According to DFT-r2SCAN, ZnHf2S4 [P-3m1, no. 164] has a ΔE_f of -1.40 eV per atom.